CaAgBi (P63mc), electron transport by HSE06 + spin-orbit coupling => Seebeck coefficient α for a doping density of 1e+18/cm³ at room temperature -48 uV/K, Seebeck coefficient α for a doping density of 1e+19/cm³ at room temperature -51 uV/K, Seebeck coefficient α for a doping density of 1e+20/cm³ at room temperature -61 uV/K, Seebeck coefficient α for a doping density of 1e+21/cm³ at room temperature -49 uV/K
SnNb2O6 (R3), holes in the valence band by r2SCAN + spin-orbit coupling => Seebeck coefficient α for a doping density of 1e+18/cm³ at room temperature 746 uV/K, Seebeck coefficient α for a doping density of 1e+19/cm³ at room temperature 548 uV/K, Seebeck coefficient α for a doping density of 1e+20/cm³ at room temperature 348 uV/K, Seebeck coefficient α for a doping density of 1e+21/cm³ at room temperature 138 uV/K
BiCuSe2 (Pnma), electron transport by r2SCAN + spin-orbit coupling (remark: The undoped crystal's own electrons and holes change the coefficient by 10 μV/K or more up to 10¹⁹ per cm³ at 600 K and up to 10²⁰ at 900 K, and the second set's often at heavier doping and lower temperature too. Those values hang on the gap, and on giving electrons and holes the same relaxation time. r2SCAN usually makes a gap too narrow. HSE06 gives these bands a gap of 0.75 eV) => Seebeck coefficient α for a doping density of 1e+18/cm³ at room temperature -545 uV/K, Seebeck coefficient α for a doping density of 1e+19/cm³ at room temperature -355 uV/K, Seebeck coefficient α for a doping density of 1e+20/cm³ at room temperature -198 uV/K, Seebeck coefficient α for a doping density of 1e+21/cm³ at room temperature -80 uV/K
ordered CdTe0.8Se0.2 (P3m1), electron transport by r2SCAN + spin-orbit coupling (remark: The undoped crystal's own electrons and holes change the coefficient by 10 μV/K or more up to 10¹⁸ per cm³ at 900 K, and the second set's often at heavier doping and lower temperature too. Those values hang on the gap, and on giving electrons and holes the same relaxation time. r2SCAN usually makes a gap too narrow. HSE06 gives these bands a gap of 0.89 eV) => Seebeck coefficient α for a doping density of 1e+18/cm³ at room temperature -224 uV/K, Seebeck coefficient α for a doping density of 1e+19/cm³ at room temperature -77 uV/K, Seebeck coefficient α for a doping density of 1e+20/cm³ at room temperature -18 uV/K
GeSbS (Pnna), electrons by r2SCAN + spin-orbit coupling => Seebeck coefficient α for a doping density of 1e+18/cm³ at room temperature -533 uV/K, Seebeck coefficient α for a doping density of 1e+19/cm³ at room temperature -338 uV/K, Seebeck coefficient α for a doping density of 1e+20/cm³ at room temperature -164 uV/K, Seebeck coefficient α for a doping density of 1e+21/cm³ at room temperature -52 uV/K
Sr2Mg(BO3)2 (C2/m), electron transport by HSE06 + spin-orbit coupling => Seebeck coefficient α for a doping density of 1e+18/cm³ at room temperature -424 uV/K, Seebeck coefficient α for a doping density of 1e+19/cm³ at room temperature -232 uV/K, Seebeck coefficient α for a doping density of 1e+20/cm³ at room temperature -80 uV/K, Seebeck coefficient α for a doping density of 1e+21/cm³ at room temperature -33 uV/K
Cu2HgGeSeS3 (Cm), holes in the valence band by HSE06 + spin-orbit coupling => Seebeck coefficient α for a doping density of 1e+18/cm³ at room temperature 484 uV/K, Seebeck coefficient α for a doping density of 1e+19/cm³ at room temperature 293 uV/K, Seebeck coefficient α for a doping density of 1e+20/cm³ at room temperature 148 uV/K, Seebeck coefficient α for a doping density of 1e+21/cm³ at room temperature 62 uV/K
MgGaN (P4/nmm), holes in the valence band by r2SCAN + spin-orbit coupling (remark: The undoped crystal's own electrons and holes change the coefficient by 10 μV/K or more up to 10²¹ per cm³ at 300 K, up to 10²¹ at 600 K and up to 10²¹ at 900 K, and the second set's often at heavier doping and lower temperature too. Those values, of which some even have their sign reversed, hang on the overlap, and on giving electrons and holes the same relaxation time. r2SCAN can close a real gap) => Seebeck coefficient α for a doping density of 1e+18/cm³ at room temperature -1 uV/K, Seebeck coefficient α for a doping density of 1e+19/cm³ at room temperature -1 uV/K, Seebeck coefficient α for a doping density of 1e+20/cm³ at room temperature -1 uV/K, Seebeck coefficient α for a doping density of 1e+21/cm³ at room temperature -2 uV/K